Simulation summary

When an O vacancy holding two H in amorphous InGaZnO4 of low density (4.75 g/cm³) (Fermi level at the conduction band minimum, against ½O2 and ½H2) is calculated with DD-PBE0 (remark: a learned potential made the glass; not checked against measurements), the standard deviation over sites of the formation energy (charge +2) is 0.55 eV and the standard deviation over sites of the formation energy (charge 0) is 0.54 eV.
When interstitial H in amorphous In-Ga oxide (In:Ga = 1:5) (charge -1, as a hydroxyl whose O is bonded to Ga at 1.86 Å, In at 2.11 Å, with the next O 2.83 Å from H) is calculated with r2SCAN (remark: a learned potential made the glass; this method's wavenumbers just missed their lab check), the harmonic O-H stretch wavenumber is 2965 cm-1, the O-H bond length is 1.001 Å and the Bader charge of H is 0.52 e.
When tris(acetylacetonato)ruthenium adsorbed on a full inhibitor layer of (dimethylamino)trimethylsilane (bound by SiMe3(NMe2) + H* → SiC3H9* + C2H7N; 0.7 per nm²) on methylated amorphous SiO₂ with 2.8 Si-CH₃/nm² and 1.4 OH/nm² (model of SiOCH) (1.45 nm² cell, gas at 10 Pa) is calculated with transition-state theory on r2SCAN+rVV10 (remark: not checked against measurements; crowded by its periodic images; one patch of a glass that a learned potential made; the slab may have a lower form; with estimated vibrations), the log10 of the equilibrium fractional coverage by the intact molecule, ignoring reactions (250 °C) is -5.6.
When one In atom on free-standing monolayer h-BN with a four-atom hole (one N and its three neighbours) whose 6 rim atoms are replaced by O (at the transition state for passing through) is calculated with r2SCAN+rVV10, the deformation energy of the sheet is 0.20 eV.
When Ni in solid solution in TaC (space group No. 225) (rich limits set by the pure elements or spontaneous vacancies, ignoring other compounds) is calculated with PBEsol on r2SCAN geometries (remark: not checked against measurements), the equilibrium activation energy of diffusion as an interstitial, from its most stable site (Ta-rich) is 5.41 eV and the equilibrium activation energy of diffusion as an interstitial, from its most stable site (C-rich) is 4.98 eV.
When interstitial Ta in monoclinic HfO2 (space group P21/c) (net spin 1 μB at charge +2 and 0 μB at charge +1) is calculated with r2SCAN (remark: the host also self-traps holes; such values missed their lab check), the emission width at 0 K (hole capture at charge +1) is 0.44 eV.
When a free-standing (-111) film of 5 cation layers cut from monoclinic (P21/c) Hf0.5Zr0.5O2 (Hf and Zr in alternate planes, with 1 × (O replaced by 2 F) on each face per 44 Å² cell) is calculated with r2SCAN+rVV10 (remark: not checked against measurements), the mean bond length of F bound to 2 cations (at the face with the lower vacuum level) is 2.22 Å, the mean Bader charge of F bound to 2 cations (at the face with the lower vacuum level) is -0.77 e, the mean bond length of O bound to 3 cations (at the face with the lower vacuum level) is 2.13 Å, the mean Bader charge of O bound to 3 cations (at the face with the lower vacuum level) is -1.30 e, the mean bond length of O bound to 4 cations (at the face with the lower vacuum level) is 2.18 Å and the mean Bader charge of O bound to 4 cations (at the face with the lower vacuum level) is -1.34 e.
We ran transition-state theory on rev-vdW-DF2//r2SCAN+rVV10 on the reaction N-H* + Ru(tmm)(CO)3 → N-Ru(CO)3(tmm·H)* (Ru(tmm)(CO)3 = tricarbonyl(trimethylenemethane)ruthenium) at a full inhibitor layer of butanoic acid (bound by nPrCOOH + NH2* → C4H7O2* + NH3; 4.3 per nm²) on amorphous Si3N4 with 4.3 NH2 and 4.3 NH per nm² (1.16 nm² cell, gas at 10 Pa) (remark: not checked against measurements; from a constrained structure, not a true saddle; its edge-sharing tetrahedra may be unusually reactive; one patch of a glass that a learned potential made; the product can fall back, so it assumes a further step that takes 1 s; the slab has a lower form; the true top may be higher; with estimated vibrations) and found that its log10 of the net rate per site in s⁻¹, ignoring competing reactions (150 °C) is -36.9, its log10 of the net rate per site in s⁻¹, ignoring competing reactions (250 °C) is -32.5 and its log10 of the net rate per site in s⁻¹, ignoring competing reactions (350 °C) is -29.4.
When an O vacancy in amorphous In2O3 (180-atom sample no. 7) is calculated with HISS + transition-state theory with r2SCAN prefactors (remark: a learned potential made the glass; not checked against measurements; the highest saddle's energy is only estimated; corrected for the glass's own relaxation), the log10 of the defect's diffusivity in cm²/s (charge +2, at 100 °C) is -22.6, the log10 of the defect's diffusivity in cm²/s (charge +2, at 200 °C) is -17.9, the log10 of the defect's diffusivity in cm²/s (charge +2, at 300 °C) is -14.9 and the log10 of the defect's diffusivity in cm²/s (charge +2, at 400 °C) is -12.7.
When the gas-phase dissociation AuMe(C2H4) → AuMe + C2H4 is calculated with CCSD(T)//ωB97X-D3(BJ) (remark: not checked against measurements), the bond dissociation energy at 0 K is 1.14 eV.
When RuO₃(a) → RuO₂(a) + O(a) on the Ru(0001) surface with a preadsorbed silicon density of 15.7 atoms/nm² (1.02 nm² cell) is calculated with RPBE//rev-vdW-DF2 (remark: this method puts whole depositions too far uphill; the surface itself rearranges; an adsorbed state may be short-lived; the layer is metastable), the reaction energy (each species adsorbed separately) is -1.16 eV.
When Rh deposition on a Rh(111) substrate by thermal ALD with sequential exposures to Rh(C5H5)(1,3-C4H6) and N₂H₄ (doses: 10 Pa for 2 s then 100 Pa for 10 s, with 5 s purges) is calculated with a mean-field microkinetic model on optB88-vdW//rev-vdW-DF2 (worse than guessing on published processes) (remark: this model missed its lab check; the precursor already loosens a ligand as it lands; the model has no sink for the precursor's carbon, so any that stays limits growth; no sign that the precursor is stable), the highest temperature of the ALD window (scanned from 50 to 400 °C) is 400 °C.